A nitrogen-on-oxygen substitution adjacent to a lithium-on-zinc substitution in zinc(II) oxide (defect charge -1, point group C3v) was studied in DFT-r2SCAN, where its average distance between the defect N atom and 3 neighboring Zn atoms equals 1.917 Å, its average distance between the defect Li atom and 3 neighboring O atoms equals 1.929 Å and its total spin moment m_spin equals 1 μ_B.